First-principles data

compound; space group; case; functional; remark; result
AlFI* → AlI* + F* on the Al-terminated D0₂₃ ZrAl3(110) surface; -; -; rev-vdW-DF2; -; "breaking Al-F bond distance at the TS 3.45 Å; magnitude of the TS imaginary frequency with the slab atoms held fixed 59 cm-1; net charge on the adsorbate at the saddle point (Bader partitioning) -1.15 e; zero-point energy contribution to the forward activation barrier -0.02 eV"
hexagonal niobium nitride (NbN); P-6m2; Pt at the N position (Pt_N), Δμ_i ≤ 0 and vacancy E_f ≥ 0 as the only bounds on the rich limits, no limits from other compounds; RPBE on r2SCAN geometries; not checked against measurements; "defect formation energy of dissolved Pt, Nb-rich chemical potentials, bulk Pt reference 6.32 eV; defect formation energy of dissolved Pt, N-rich chemical potentials, bulk Pt reference 8.23 eV"
HfSiO4; I41/amd; P on Si's site next to Ti on Hf's site, charge 0, C2v symmetry, local vibrational mode: the 2nd highest of 2; RPBE at r2SCAN's lattice; "its lab check passed, but had no case like this; may lie within the host's longitudinal optical band"; vibrational frequency in the harmonic approximation 1121 cm-1
N vacancy near the interface of Si3N4 on polar GaN surfaces; -; N-face GaN(000-1)/Si3N4, interface no. 2, 6.0 Å on the GaN side; TASK; "one site in one model; the same calculation in HSE06 missed its lab check"; "(+1/0) charge transition level above the VBM of GaN 2.66 eV; (0/-1) charge transition level above the VBM of GaN 2.74 eV"